Computed values

Formula  Space group  Case  Theory  Mean lattice thermal conductivity at 300 K by the Boltzmann equation in a learned potential [W/(m K)]  Lattice thermal conductivity in its best direction at 300 K by the Boltzmann equation in a learned potential [W/(m K)]  Lattice thermal conductivity in its worst direction at 300 K by the Boltzmann equation in a learned potential [W/(m K)]  Ratio of the best direction's lattice thermal conductivity to the worst's at 300 K by the Boltzmann equation in a learned potential  Mean lattice thermal conductivity with one isotope of each element at 300 K by the Boltzmann equation in a learned potential [W/(m K)]  Mean width of the phonons, as a share of their frequency, at 300 K by the Boltzmann equation in a learned potential [%]  measured
ullmannite-type IrSbS  -  temperature: 300  Boltzmann equation in PET-MAD, on a structure that the potential relaxed and DFT didn't  23.06  23.06  23.06  1.00  23.43  0.3  -
K2LiAgTe2  Cmce  temperature: 300  Boltzmann equation in PET-MAD, on a structure that the potential relaxed and DFT didn't  0.74  0.80  0.64  1.25  0.75  3.7  -
La4AsO4I  P4/mmm, No. 123  temperature: 300  Boltzmann equation in PET-MAD, on a structure that the potential relaxed and DFT didn't  7.18  9.64  2.25  4.29  7.18  1.3  -
BaZrTeO6  P312, No. 149  temperature: 300  Boltzmann equation in PET-OMAD (on a structure that the potential relaxed and DFT didn't)  3.10  3.60  2.10  1.72  3.10  1.8  -
KNa2CuO2  Pnnm, No. 58  temperature: 300  Boltzmann equation in PET-MAD, on a structure that the potential relaxed and DFT didn't  2.01  2.21  1.74  1.27  2.02  4.5  -
RuSbS  P21/c, No. 14  temperature: 300  Boltzmann equation in PET-OMAD, on a structure that the potential relaxed and DFT didn't  21.33  22.10  20.45  1.08  21.95  0.4  -
iridarsenite (iridium diarsenide)  P21/c, No. 14  temperature: 300  Boltzmann equation in PET-MAD, on a structure that the potential relaxed and DFT didn't  25.15  27.57  22.44  1.23  25.25  0.3  -
KCaAs  F-43m, No. 216  temperature: 300  Boltzmann equation in PET-MAD, on a structure that the potential relaxed and DFT didn't  1.93  1.93  1.93  1.00  1.94  6.2  -
CuAl4As3Se2  I-4m2  temperature: 300  Boltzmann equation in PET-MAD (on a structure that the potential relaxed and DFT didn't)  11.50  13.70  7.10  1.94  11.60  0.9  -
GaAlBiSb  R3m, No. 160  temperature: 300, grain: 50  Boltzmann equation in PET-OMAD (on a structure that the potential relaxed and DFT didn't)  11.70  12.60  9.90  1.28  11.80  0.7  -
Hf2N2Se  P-3m1, No. 164  temperature: 300  Boltzmann equation in PET-MAD, on a structure that the potential relaxed and DFT didn't  9.21  11.38  4.85  2.34  9.66  1.0  -
AgTaO3  R-3c  temperature: 300  Boltzmann equation in PET-OMAD, on a structure that the potential relaxed and DFT didn't  4.53  4.89  4.35  1.12  4.54  4.7  -
K2CuP  Cmcm, No. 63  temperature: 300  Boltzmann equation in PET-OMAD (on a structure that the potential relaxed and DFT didn't)  1.70  1.80  1.50  1.26  1.70  3.8  -
CuInSnS4  Imma, No. 74  temperature: 300  Boltzmann equation in PET-MAD, on a structure that the potential relaxed and DFT didn't  3.24  3.71  2.80  1.33  3.25  3.2  -
Ge3P2  C2/m, No. 12  temperature: 300  Boltzmann equation in PET-MAD, on a structure that the potential relaxed and DFT didn't  15.28  28.78  2.24  12.84  17.05  0.4  -
PtSnSb  P21/c, No. 14  temperature: 300  Boltzmann equation in PET-MAD, on a structure that the potential relaxed and DFT didn't  6.45  8.21  3.66  2.24  6.53  0.8  -
Sr2ZnTeO6  P21/c, No. 14  temperature: 300  Boltzmann equation in PET-MAD, on a structure that the potential relaxed and DFT didn't  2.81  2.89  2.68  1.08  2.82  3.4  -
Ta2O5 (tantalum pentoxide)  C2/m, No. 12  temperature: 300  Boltzmann equation in PET-MAD, on a structure that the potential relaxed and DFT didn't  8.81  14.86  4.07  3.65  8.82  4.1  Ta2O5 (phase not stated): thermal conductivity = 0.2 W/(m K) (thin film coating, photothermal displacement)
LaWN3 (lanthanum tungsten nitride)  R3c, No. 161  temperature: 300  Boltzmann equation in PET-MAD, on a structure that the potential relaxed and DFT didn't  9.30  9.74  8.40  1.16  9.31  1.8  -
K2Na3GaO4  Pmc21, No. 26  temperature: 300  Boltzmann equation in PET-MAD, on a structure that the potential relaxed and DFT didn't  1.13  1.31  0.88  1.48  1.14  4.4  -
HgZrV2O8  I-4m2, No. 119  temperature: 300  Boltzmann equation in PET-OMat (on a structure that the potential relaxed and DFT didn't)  3.20  3.50  3.00  1.19  3.20  3.5  -
chalcopyrite CuBSe2  I-42d, No. 122  temperature: 300  Boltzmann equation in PET-OMAD (on a structure that the potential relaxed and DFT didn't)  8.10  8.60  7.80  1.10  8.50  1.1  -
KPt2Se3  R-3m, No. 166  temperature: 300  Boltzmann equation in PET-MAD, on a structure that the potential relaxed and DFT didn't  2.26  3.16  0.47  6.73  2.30  1.6  -
SrHgO2  R-3m  temperature: 300  Boltzmann equation in PET-OMat, on a structure that the potential relaxed and DFT didn't  8.56  12.37  6.65  1.86  8.61  2.8  -